| Formula | Space group | Case | Functional | Remark | Result |
|---|---|---|---|---|---|
| single Sb atom on freestanding pristine monolayer 1T-TiS₂ | - | where it lands, in a periodic sheet of 48 atoms | r²SCAN+rVV10 | - | work function on the adatom side of the sheet 4.94 eV |
| Si-covered NiSi(111) surface with Ni/Si termination (atomic Si adlayer) | - | 1.16 nm² cell | rev-vdW-DF2 | lies above a mixture of thinner and denser layers in rev-vdW-DF2 | work function of the adsorbate-covered surface at 3.5 per nm² 4.88 eV; adsorbate Bader charge, averaged over the adlayer, at 3.5 adsorbates/nm² 0.10 e; work function of the adsorbate-covered surface at 5.2 per nm² 4.86 eV; adsorbate Bader charge, averaged over the adlayer, at 5.2 adsorbates/nm² 0.12 e; work function of the adsorbate-covered surface at 7.8 per nm² 4.68 eV; adsorbate Bader charge, averaged over the adlayer, at 7.8 adsorbates/nm² 0.05 e |
| Mo | Im3̄m | isolated 1.78 nm thick (110) slab, 8 atomic layers, with 7.1 N atoms/nm² adsorbed in an ordered layer on the top face | PBEsol on rescaled r²SCAN geometries | this method missed its lab check on elements' work functions | (Φ_top + Φ_bottom)/2 5.11 eV |
| Cu | Fm-3m | free-standing 1.43 nm thick (100) film, 8 atomic layers | RPBE on rescaled r²SCAN geometries | this method missed its lab check on elements' work functions | work function Φ 4.33 eV |